An In atom (neighbours O at 2.09, 2.12, 2.21, 2.26 and 2.27 Å; nearest metal Ga at 2.93 Å; 2.42 Å from the defect) at an O vacancy holding one H (charge 0; as H on metal; the missing O was bonded to 1 In, 1 Ga and 2 Zn; nearest metals Ga at 1.8 Å, Zn at 2.1 Å, In at 2.4 Å, Zn at 2.6 Å and Ga at 2.6 Å) in melt-quenched amorphous InGaZnO<sub>4</sub> (quench rate 270 K/ps) was studied in LAK on r²SCAN geometries (remark: not checked against measurements; a learned potential made the glass; the isotropic part lacks core polarization; this form is never the stable one in HSE06), where its ¹¹⁵In isotropic hyperfine coupling constant equals 1540 MHz, its ¹¹⁵In HFCC (smallest-magnitude principal component) equals 1459 MHz, its A<sub>mid</sub>(¹¹⁵In) (hyperfine principal value of intermediate magnitude) equals 1463 MHz and its principal hyperfine parameter A<sub>ii</sub> of ¹¹⁵In (largest in magnitude) equals 1698 MHz. Within HSE06 on r²SCAN geometries, an In atom (neighbours O at 2.05, 2.09, 2.11, 2.14 and 2.18 Å; nearest metal Zn at 3.03 Å; 4.65 Å from the defect) at an O vacancy (charge +1; the missing O was bonded to 1 In and 2 Ga; nearest metals Ga at 1.8 Å, Ga at 1.8 Å, In at 2.3 Å, Zn at 3.1 Å and Ga at 3.4 Å) in amorphous InGaZnO_x (In/Ga/Zn molar ratio 1/1/2) (remark: not checked against measurements; a learned potential made the glass; this method's Ga and In couplings were 30 to 70% too small in two measured radicals; the isotropic part lacks core polarization; this form is never the stable one in HSE06) is found to have a ¹¹⁵In isotropic hyperfine coupling constant of 68.9 MHz, a ¹¹⁵In HFCC (smallest-magnitude principal component) of 64.6 MHz, an A<sub>mid</sub>(¹¹⁵In) (hyperfine principal value of intermediate magnitude) of 65.5 MHz and a principal hyperfine parameter A<sub>ii</sub> of ¹¹⁵In (largest in magnitude) of 76.7 MHz. Within DFT (r2SCAN), an In atom (neighbours O at 2.03, 2.06, 2.14 and 2.17 Å; nearest metal In at 3.16 Å; 2.7 Å from the defect) at an O vacancy (charge +1; the missing O was bonded to 2 In, 1 Ga and 1 Zn; nearest metals Ga at 2.0 Å, Zn at 2.5 Å, In at 2.7 Å, In at 3.1 Å and In at 3.6 Å) in amorphous InGaZnO_x (In/Ga/Zn molar ratio 3/2/1) (remark: not checked against measurements; a learned potential made the glass; it may ionize in a larger cell; this method's Ga and In couplings were 30 to 70% too small in two measured radicals; the isotropic part lacks core polarization; this form is never the stable one in HSE06) is found to have a ¹¹⁵In isotropic hyperfine coupling constant of 151 MHz, a ¹¹⁵In HFCC (smallest-magnitude principal component) of 147 MHz, an A<sub>mid</sub>(¹¹⁵In) (hyperfine principal value of intermediate magnitude) of 147 MHz and a principal hyperfine parameter A<sub>ii</sub> of ¹¹⁵In (largest in magnitude) of 160 MHz. Within HSE06 on r²SCAN geometries, an In atom (neighbours O at 2.07, 2.07, 2.08, 2.24 and 2.37 Å; nearest metal Zn at 3.10 Å; 3.65 Å from the defect) at an O vacancy (charge +1; the missing O was bonded to 2 In and 1 Zn; nearest metals In at 1.5 Å, In at 2.5 Å, Zn at 2.7 Å, Ga at 3.2 Å and In at 3.5 Å) in amorphous InGaZnO_x (In/Ga/Zn molar ratio 3/1/1) (remark: not checked against measurements; a learned potential made the glass; this method's Ga and In couplings were 30 to 70% too small in two measured radicals; the isotropic part lacks core polarization; this form is never the stable one in HSE06) is found to have a ¹¹⁵In isotropic hyperfine coupling constant of 77.8 MHz, a ¹¹⁵In HFCC (smallest-magnitude principal component) of 75.5 MHz, an A<sub>mid</sub>(¹¹⁵In) (hyperfine principal value of intermediate magnitude) of 75.9 MHz and a principal hyperfine parameter A<sub>ii</sub> of ¹¹⁵In (largest in magnitude) of 82.0 MHz. An In atom (neighbours O at 2.05, 2.05, 2.10, 2.17 and 2.35 Å; nearest metal In at 3.29 Å; 4.83 Å from the defect) at an O vacancy (charge +1; the missing O was bonded to 3 In and 1 Ga; nearest metals In at 1.9 Å, Ga at 2.2 Å, In at 2.7 Å, In at 3.4 Å and In at 3.6 Å) in amorphous InGaZnO_x (In/Ga/Zn molar ratio 2/1/1) was studied in DFT (r2SCAN) (remark: not checked against measurements; a learned potential made the glass; this method's Ga and In couplings were 30 to 70% too small in two measured radicals; the isotropic part lacks core polarization; this form is never the stable one in HSE06), where its ¹¹⁵In isotropic hyperfine coupling constant equals 146 MHz, its ¹¹⁵In HFCC (smallest-magnitude principal component) equals 141 MHz, its A<sub>mid</sub>(¹¹⁵In) (hyperfine principal value of intermediate magnitude) equals 142 MHz and its principal hyperfine parameter A<sub>ii</sub> of ¹¹⁵In (largest in magnitude) equals 155 MHz. Within LAK on r²SCAN geometries, an In atom (neighbours O at 2.06, 2.06, 2.13, 2.15 and 2.46 Å; nearest metal Zn at 2.77 Å; 2.12 Å from the defect) at an O vacancy (charge +1; the missing O was bonded to 3 In and 1 Zn; nearest metals Zn at 1.8 Å, In at 2.1 Å, In at 2.1 Å, In at 2.9 Å and In at 3.1 Å) in amorphous In-Zn oxide (In:Zn = 1:1) (remark: not checked against measurements; a learned potential made the glass; it may ionize in a larger cell; the isotropic part lacks core polarization; this form is never the stable one in HSE06) is found to have a ¹¹⁵In isotropic hyperfine coupling constant of -73.1 MHz, a ¹¹⁵In HFCC (smallest-magnitude principal component) of -51.3 MHz, an A<sub>mid</sub>(¹¹⁵In) (hyperfine principal value of intermediate magnitude) of -83.1 MHz and a principal hyperfine parameter A<sub>ii</sub> of ¹¹⁵In (largest in magnitude) of -85.1 MHz.